Simulation summary

| formula | system | functional | remark | interfacial Zn–Si contact density (Zn in the film, Si in the electrode) [per nm²] | shortest contact distance between film Zn and electrode Si atoms [Å] | average length of interfacial contacts between Zn atoms of the film and Si atoms of the electrode [Å] | interfacial Zn–Co contact density (Zn in the film, Co in the electrode) [per nm²] | shortest contact distance between film Zn and electrode Co atoms [Å] | average length of interfacial contacts between Zn atoms of the film and Co atoms of the electrode [Å] |
|---|---|---|---|---|---|---|---|---|---|
| zero-bias junction of w-ZnO(0001) with Si-terminated CoSi2(111) on both sides | 8 cation planes thick, fluorite-type CoSi2 strained to fit the film, abrupt single-domain model, at the interface that the polarization points toward | r2SCAN+rVV10 | not checked against measurements; an electrode reconstructed | 19.4 | 2.47 | 2.69 | 8.3 | 2.69 | 2.69 |